Calculated properties

Compound	Symmetry	Functional	Result
CdCeCsSe3	No. 63	r²SCAN+rVV10	elastic modulus c44 7.2 GPa; elastic modulus c55 21.9 GPa; elastic modulus c66 15.7 GPa
Al2Au4Gd3	No. 12	r²SCAN	magnetization M 0.0 μB per atom
HgZnGeS4	I-4	r²SCAN + spin-orbit coupling	r²SCAN bandgap including SOC 1.74 eV
ZnCu4Mg5	No. 123	r²SCAN	spectral reflectance R(λ) at 450 nm 83 %; spectral reflectance R(λ) at 550 nm 85 %; spectral reflectance R(λ) at 633 nm 83 %; spectral reflectance R(λ) at 650 nm 82 %
Ca2LaInSe4	P2/m	HSE06	computed lowest direct bandgap 0.95 eV; computed electronic band gap Eg with SOC included 0.26 eV; computed direct gap Eg,dir with spin-orbit coupling included 0.95 eV
Ti4ZnInN2	P-6m2	r²SCAN	optical absorption per unit volume of a small spherical particle in water between 400 and 700 nm 15 μm²/μm³; optical absorption per unit volume of a small spherical particle in water between 700 and 1350 nm 4.9 μm²/μm³
Pt6RhMg	No. 123	r²SCAN	density of states at the Fermi energy including spin-orbit interaction 1.15 per eV per atom; E_coh (SOC) 5.03 eV atom⁻¹
NbPdGa2	P4/mmm	r²SCAN	intraband plasma frequency 5.12 eV; root-mean-square Fermi velocity 6.04 ×10⁵ m/s; bulk resistivity × electron mean free path 12.4 ×10⁻¹⁶ Ω m²; minimum plasma energy ħω_p 5.08 eV; largest intraband plasma frequency 5.14 eV; ρλ product along the best axis 12.3 ×10⁻¹⁶ Ω m²
SnRb2Br5Cl	No. 107	r²SCAN+rVV10	Rb 4p electron count per atom (filled states) 6.0; centroid of the occupied Rb 4p PDOS (E_VBM = 0) -9.28 eV; Sn 5s electron count per atom (filled states) 1.1; centroid of the occupied Sn 5s PDOS (E_VBM = 0) -7.54 eV; Sn 5p electron count per atom (filled states) 1.9; Br 4p electron count per atom (filled states) 5.4
Ni3CdN	Pm-3m	r²SCAN	spectral reflectance R(λ) at 450 nm 38 %; spectral reflectance R(λ) at 550 nm 35 %; spectral reflectance R(λ) at 633 nm 39 %; spectral reflectance R(λ) at 650 nm 39 %
PdBiF6	No. 225	r²SCAN	average volume per atom 19 A^3/atom
V2O3F	Cmcm	r²SCAN+U shifted to the HSE06 gap	computed absorption onset relative to the band gap 0.08 eV; direct optical absorption onset E_onset at 10 μm⁻¹ 2.24 eV; α_direct at λ = 589 nm 1.8 per μm; ideal PCE at 0.5 μm absorber thickness (direct transitions only) 20.1 %
InAu2Ag6	No. 15	r²SCAN	E_form 0.0 eV atom⁻¹
Ba3P2O2S6	P-3m1	r²SCAN+rVV10	bulk modulus K 38 GPa
Al3Ir2Y	No. 191	r²SCAN	imaginary part of the interband dielectric function at 0.5 eV 39; imaginary part of the interband dielectric function at 0.75 eV 32; imaginary part of the interband dielectric function at 1 eV 34; imaginary part of the interband dielectric function at 1.25 eV 26; imaginary part of the interband dielectric function at 1.5 eV 12; imaginary part of the interband dielectric function at 2 eV 8.3
Ag7Cu	No. 123	r²SCAN	shear modulus μ 30.3 GPa; Young's modulus (Y) 83.2 GPa; ν 0.37; crystallographic density Dx 10.3 g/cc; bulk modulus −V(∂P/∂V) 108 GPa; universal elastic anisotropy index 1.4